DFT results

4H-SiC, interstitial Ir (Irᵢ), spin-polarized, total moment 1 μB at charge state 0 and 0 μB at charge state -1 by hybrid DFT (HSE06) (remark: such values missed their lab check) => lattice relaxation energy in charge state 0, starting from the relaxed structure of charge state -1 0.52 eV, Huang–Rhys factor in charge state 0, starting from the geometry of charge state -1 17, effective phonon frequency ħΩ for charge state 0 in the 0/-1 configuration coordinate diagram 27 meV, lattice relaxation energy in charge state -1, starting from the relaxed structure of charge state 0 0.55 eV, Huang–Rhys factor in charge state -1, starting from the geometry of charge state 0 18, effective phonon frequency ħΩ for charge state -1 in the 0/-1 configuration coordinate diagram 28 meV
palladium boride (Pd₃B) (Pnma, #62), after r2SCAN structural relaxation, unit cell with c < a < b by hybrid DFT (HSE06) => average carrier speed at the Fermi level 6.77 ×10⁵ m/s
beta-Si₃N₄, B-on-Si substitution (B_Si), charge 0, spin 1/2, about Cs symmetry, nucleus: Si with 4 N at 1.73 to 1.76 Å, 3.25 Å from the atom with the most spin, mean of 2 alike by DD-PBE0 on HSE06 geometries (remark: the isotropic part lacks core polarization) => isotropic ²⁹Si hyperfine parameter A_iso 4.36 MHz, anisotropic ²⁹Si hyperfine constant b (A∥ = a + 2b) -0.52 MHz
gaseous SnMe3(iPr) by PBE0-D3(BJ) => shortest Sn–C bond distance between the central atom and a ligand 2.150 Å, r_max(Sn–C), central atom to ligand 2.170 Å, intrinsic atomic orbital charge on the central Sn 1.15 e, Bader partial charge on the Sn centre 1.58 e
Sb on the Si site at the (103)[010] symmetric tilt grain boundary in C11b WSi₂, solute at its minimum-energy site, area per solute 1.00 nm² by DFT (r2SCAN) => d_min(Sb-W) at the Sb solute 2.69 Å, d_min(Sb-Si) at the Sb solute 2.72 Å, Bader charge on the Sb solute atom -0.07 e, atomic volume of the Sb solute (Voronoi) 14.8 Å^3
reaction AlH3(N(CH3)3)* → AlH2(N(CH3)3)* + H* on Al-terminated θ-CuAl2(001) precovered with 8.2 Cl per nm², slab cell with a surface area of 1.46 nm² by optB88-vdW//rev-vdW-DF2 (remark: the same calculation in rev-vdW-DF2 missed its lab check on clean surfaces' barriers; the saddle has no imaginary mode on a rigid slab; the surface itself rearranges; the layer rearranges into a higher form than its reference, and a lower one may exist; any barrier to entering the layer is left out) => E_a,app (from the gas-phase reactant) -1.75 eV
substitutional Mn on Sc sites at the Al₃Sc(111)/O-terminated α-quartz SiO₂(0001) coincidence interface, solute at its lowest-energy site, one per 0.87 nm², with SiO₂ strained 1.7% and 1.7% to fit a 3:4 surface-cell match at 30° rotation by DFT (r2SCAN) (remark: an idealized interface, with no sites tried inside the SiO2; the partner has distorted; a lower structure may exist) => d_min(Mn-Al) at the Mn solute 2.58 Å, Hirshfeld magnetic moment of the Mn solute 3.37 μ_B, atomic volume of the Mn solute (Voronoi) 15.7 Å^3
orthorhombic SrZrO₃ (Pnma, #62) by DFT (PBEsol) => static k value (at 0 K) 37.3
surface-bound MoO(H₂O)N on (001)-oriented, Mo/N-terminated beta-phase Mo₂N by rev-vdW-DF2 (remark: this method missed its lab check) => ΔE_form (ref. Mo(s), NH₃(g), H₂O(g), H₂(g)) -1.40 eV
amorphous Ga-Zn-O with Ga:Zn = 1:1, Ga atom (bonded to 5 O at 1.84 to 2.06 Å), pristine, quenched model 1 by HSE06 on r2SCAN geometries (remark: such values missed their lab check; a learned potential made the glass) => ⁷¹Ga NMR quadrupolar coupling parameter C_Q -11.6 MHz
gas-phase dissociative ionization e⁻ + InMe(NMe2)2 → In(NMe2)2 + CH3⁺ + 2 e⁻ by r2SCAN-D4//ωB97X-D3(BJ) (remark: not checked against measurements) => thermochemical threshold E_th(0 K) 12.40 eV
molybdenum–antimony neutral-atom pair in isolation, lowest-energy electronic solution found, classical scattering integral over the repulsive part of the pair potential, energy as E_CM by scalar-relativistic LDA (remark: not checked against measurements) => σ_m at 100 eV 5.38 Å², σ_m at 300 eV 3.39 Å², σ_m at 1000 eV 1.88 Å², σ_m at 3000 eV 1.02 Å²
amorphous In-Zn-O with In:Zn = 1:3, Zn atom (bonded to 4 O; 3.99 Å from the defect) at an O vacancy (charge +2; the missing O was bonded to 1 In and 3 Zn; nearest metals Zn at 2.0 Å, Zn at 2.3 Å, In at 2.6 Å, Zn at 2.7 Å and Zn at 3.3 Å) by HSE06 on r2SCAN geometries (remark: such values missed their lab check; a learned potential made the glass) => C_Q (e²qQ/h) of ⁶⁷Zn 21.4 MHz
bare TiN(100), surface N atom (bonded to 5 Ti, and to Hf of the adsorbate; level with the adsorbate-free surface's top heavy atom) beside the adsorbed product of the step HfCl3* → HfCl2* + Cl* (earlier: HfCl4 dissociates at its bond to Cl), coverage 0.86 per nm² by PBEsol ΔSCF on r2SCAN+rVV10 geometries (remark: its lab check passed, but had no case like this; the product may have lower forms) => N 1s binding energy (referenced to the Fermi level, calibrated to one measured line) 397.61 eV, ΔBE(N 1s) vs. the substrate peak 0.18 eV
scission of SiH₂* into SiH* and H* on the (011) face of IrSi terminated by Si (axes b < a < c) by rev-vdW-DF2 (remark: not checked against measurements) => surface reaction energy ΔE, each adsorbate in its own cell 0.03 eV
the reaction NbCl5* + Si* → NbCl4* + SiCl* on Si-terminated NbSi2(10-12) by rev-vdW-DF2 (remark: this method missed its lab check; the saddle has no imaginary mode on a rigid slab) => transition-state energy relative to the separately adsorbed reactants 1.08 eV
CH3N(CH)CH2 adsorbed on Ir(111) by rev-vdW-DF2 => total net Bader charge summed over the adsorbate atoms -0.23 e, work function change upon adsorption at one adsorbate per 1.03 nm² -1.05 eV, ω_max of the adsorbate (harmonic) 3041 1/cm
breakup of the free diatomic anion SiCl⁻ into Si⁻ and a neutral chlorine atom by ωB97M-V//ωB97X-D3(BJ) (remark: not checked against measurements) => reaction energy for dissociation at 0 K 4.30 eV
Cl-loss channel forming LaHCl⁻ in DEA to gaseous LaHCl₂ by r2SCAN-D4//ωB97X-D3(BJ) (remark: not checked against measurements) => thermochemical threshold E_th(0 K) 4.27 eV
m-HfO₂, Sn-vacancy pair (Sn_Hf–Vac_O), charge +1, spin 1/2, on the O site with 3 Hf at a mean 2.08 Å, about C1 symmetry, nucleus: O with 2 Hf at 2.04 to 2.12 Å and 1 Sn at 2.07 Å, 2.07 Å from the atom with the most spin by hybrid DFT (HSE06) (remark: this charge is never the stable one) => smallest-magnitude principal value of the ¹⁷O hyperfine tensor -53.1 MHz, principal component of A(¹⁷O) with the second-largest magnitude -53.2 MHz, largest-magnitude principal value of the ¹⁷O hyperfine tensor -94.1 MHz, core contribution to the ¹⁷O Fermi contact term 10.5 MHz
aqueous oxidation of the Si-H bond of Si(SiH3)(PH2)(OH)-H (a cluster model of silicon with phosphorus) by HO2⁻, 1 M etchant, +3 explicit H2O, multi-step oxidation by PBE0-D3(BJ)/SMD//B3LYP-D4 (remark: this method missed its lab check; the change with temperature is unreliable) => common logarithm of the transition-state theory (TST) rate per bond per second in 1 molar etchant at 80 °C 5.8
monoclinic (P21/c) ZrO2 with La on 18.8% of the cation sites and compensating vacancies on 4.69% of the O sites, stress-free, one quasi-random Zr26La6O61 cell by hybrid DFT (HSE06) (remark: not checked against measurements) => theoretical energy gap (counting any defect levels) 5.31 eV
phosphorus–argon neutral-atom pair in isolation, lowest electronic state identified by scalar-relativistic r2SCAN => highest occupied molecular orbital energy at a separation of 1 Å -2.80 eV, highest occupied molecular orbital energy at a separation of 1.1 Å -2.95 eV, highest occupied molecular orbital energy at a separation of 1.2 Å -3.15 eV, highest occupied molecular orbital energy at a separation of 1.3 Å -3.34 eV, highest occupied molecular orbital energy at a separation of 1.4 Å -3.52 eV, highest occupied molecular orbital energy at a separation of 1.5 Å -3.68 eV
the reaction NH3* → NH2* + H* on Mo(321) precovered with 9.0 C per nm², 1.11 nm² cell by harmonic transition-state theory on rev-vdW-DF2 (remark: this method missed its lab check on clean surfaces' barriers; the surface itself rearranges; the search may have missed a lower arrangement of the layer; may include a further rebuilding of the surface) => log10(k_f/s⁻¹) at 200 °C 4.1, log10(k_f/s⁻¹) at 300 °C 5.5, log10(k_f/s⁻¹) at 400 °C 6.5
Li2AgAl (F-43m), r2SCAN structure by LAK + Boltzmann transport with a constant relaxation time (remark: the same calculation in r2SCAN missed its lab check on Hall coefficients for a constant mean free path) => ordinary Hall coefficient R_0 in the weak-field limit at 295 K (negative for electron-like carriers) 0.675 ×10⁻¹⁰ m³/C
ordered Hf₀.₅Zr₀.₅O₂ (Pc, #7), oxygen–zirconium divacancy (Vac_O–Vac_Zr), polar orthorhombic phase, Hf and Zr in alternate (001) planes, charge -1, spin 1/2, on the O site with 1 Hf and 2 Zr at a mean 2.11 Å, about C1 symmetry, nucleus: O with 2 Zr at 2.07 to 2.15 Å, 1 Hf at 2.19 Å and 1 O at 2.21 Å, 2.21 Å from the atom with the most spin by DD-PBE0 on HSE06 geometries (remark: this charge is never the stable one) => ¹⁷O Fermi contact term -50.9 MHz, ¹⁷O dipolar hyperfine coupling T (A∥ = a_iso + 2T) -46.0 MHz, ¹⁷O NQCC -3.97 MHz, spin-up minus spin-down electron count in the atom's Voronoi cell 0.280 electrons
AlH(CH₃)(a) → Al(CH₃)(a) + H(a) on NiAl(110)-Al/Ni by r2SCAN+rVV10//rev-vdW-DF2 (remark: the same calculation in rev-vdW-DF2 missed its lab check) => forward activation barrier from the adsorbed reactant 0.08 eV
gas-phase reaction Mo(C4H6)(CO)4 → Mo(C4H6)(CO)3 + CO, C4H6: butadiene by a collision-limit estimate on ωB97M-V//PBE0-D3(BJ) (remark: not checked against measurements) => upper limit of log10 k∞ (k∞ in s⁻¹) at 200 °C 4.3, upper limit of log10 k∞ (k∞ in s⁻¹) at 300 °C 6.7, upper limit of log10 k∞ (k∞ in s⁻¹) at 400 °C 8.4
a-TiO₂ with a surface OH coverage of 4.1 per nm², reaction [C2H3O2]* + Hf(NMe2)4 → NMe2* + [C2H3O2]Hf(NMe2)3* (Hf(NMe2)4 = tetrakis(dimethylamido)hafnium) at a full inhibitor layer of acetic acid (bound by AcOH + OH* → C2H3O2* + H2O; 4.1 per nm²), supercell area 1.46 nm², p_gas = 10 Pa by transition-state theory on r2SCAN+rVV10 (remark: not checked against measurements; a higher saddle may lie on the way; an unconfirmed saddle; in the adsorbed product the ligand only bridges to the surface; one patch of a glass that a learned potential made; with estimated vibrations) => log10(k_rev/s⁻¹) at 250 °C 9.2
intermetallic CaPtIn₂ (Cmcm, #63), geometry optimized at the r²SCAN level, axis convention a < c < b by r2SCAN + Boltzmann transport with a constant relaxation time (remark: this method missed its lab check on Hall coefficients for a constant mean free path) => ordinary low-field Hall coefficient R_H for B ∥ a at 295 K (negative for electrons) -0.005 ×10⁻¹⁰ m³/C, 295 K ordinary Hall coeff. (low field, B along b, − for electrons, + for holes) 2.20 ×10⁻¹⁰ m³/C, R_H (ordinary, B → 0, B ∥ c, T = 295 K, negative if electron-like) -0.029 ×10⁻¹⁰ m³/C, low-field ordinary Hall constant at 295 K, averaged over field directions (positive if hole-like) 0.723 ×10⁻¹⁰ m³/C
Ta (Im-3m), free-standing 1.81 nm thick (111) film, 19 atomic layers, 300 K, current along [1-21] by PBEsol on rescaled r2SCAN geometries (remark: not checked against measurements; functionals differ widely on its moments) => ballistic electrical conductance per unit transverse length 16.8 G₀/nm, Sharvin conductance per unit area 0.724 ×10¹⁵ S/m², ballistic conductance per unit area relative to bulk 0.401, ratio of electrical conductivity to that of the bulk for a common constant relaxation time 0.159
polar orthorhombic (Pca21) Hf0.5Zr0.5O2 with Y on 6.25% of the cation sites, compensating vacancies on 1.56% of the O sites and uncompensated vacancies on 3.12% of the O sites, stress-free, one quasi-random Hf15Zr15Y2O61 cell, uniform polarization reversal with the polar and spacer layers swapping roles by r2SCAN+rVV10 (remark: not checked against measurements; the saddle didn't fully converge; an electronic state is unsure) => ΔE_sw (switching barrier) 39.1 meV per formula unit